First-principles data

| compound | symmetry | functional | shear modulus [GPa] | modulus of elasticity [GPa] |
|---|---|---|---|---|
| Mg8Ni15PtO24 | Cmm2, No. 35 | r2SCAN+U | 106 | 269 |
| Ag20Bi3RhF32 | I-42m | r2SCAN | 8 | 23 |
| LaCoSi | P4/nmm, No. 129 | r2SCAN | 35 | 84 |
| Zr2N2Te | C2/c, No. 15 | r2SCAN | 36 | 97 |
| Na2Sr7O8 | R-3m, No. 166 | r2SCAN+rVV10 | 40 | 103 |
| EuY17Ga5SiO36 | Cm, No. 8 | r2SCAN | 63 | 166 |
| Ba4Sr5Mn8TiO27 | R3m, No. 160 | r2SCAN | 35 | 92 |
| Ti4SiN3 | P63/mmc | r2SCAN | 151 | 371 |